Calculated properties

r²SCAN predicts that GaSbSSe3 in P1 has a static k value of 9.7.
DFT-LDA gives Fr2RhF5 in No. 123 (-1% biaxial strain parallel to (001)) a N(E) within ~0.2 eV of EF of 0.823 states/eV per atom, a spin polarization around the Fermi energy of -35.25 % and a maximum atom-resolved spin moment of 0.231 μB.
HSE predicts that Ga5SbAs4 in No. 82 has a lowest zone-center optical phonon frequency (negative if imaginary) of 85.36 cm^-1.
PET-OMAD-S (machine-learned potential) gives SrCaS2 in No. 166 a volume per atom of 24.4 Å3/atom.
PET-OMAD-S (machine-learned potential) gives MgCd2HgTe4 in No. 121 (remark: without LO-TO splitting) an ω_max(Γ) of 243 cm^-1.
GGA-PBEsol predicts that Hf2CSe in No. 160 has a volume per atom of 15.4 Å3/atom.
GGA-PBEsol predicts that CaMg3Te4 in No. 221 (remark: doubtful: the gap is so narrow that the bands may be inverted) has a hole effective mass (harmonic mean over directions) of 0.255 mₑ.
r²SCAN predicts that ZrSi5C4Ge2 in No. 156 has a ΔHf of 0.13 eV per atom.